Calculated properties

With r2SCAN, we obtain for Nb diffusion along the Σ7 (21-30)[0001] symmetric tilt grain boundary in hcp Ru (remark: this method missed its lab check) a Nb–V pair migration energy along [0001] (Ru sites) of 2.30 eV and a Nb–V pair migration energy along [4$\bar{5}$10] (Ru sites) of 2.93 eV.